Computed values

Compound  Method  Pt-N distance (new bond in the first product) [Å]  Pt-N Mayer bond order (new bond in the first product)  Hirshfeld charge on the Pt in the first product [e]  H-C distance (new bond in the second product) [Å]  H-C Mayer bond order (new bond in the second product)
gas-phase protolysis Pt(CH3)3Cp + N2H4 → Pt(NH2NH)(CH3)3 + CpH  ωB97X-D3(BJ)  2.06  0.97  0.51  1.11  0.92